{"compound": "Tl5F3Br2", "space_group": "No. 12", "system": "oxygen-on-fluorine substitution (4-fold site), substitution level 1/9", "method": "SevenNet-0 (machine-learned potential)", "remark": "doubtful: it relaxed to a cell whose proportions differ from the given one's by over 8%", "substitution energy [eV]": 2.36}
{"compound": "CuMgP", "space_group": "No. 194", "system": "gallium-on-magnesium substitution, Ga doping level: 12.5%", "method": "DFT-HSE06", "density of states within about 0.4 eV of the Fermi level [states/eV per atom]": 0.144}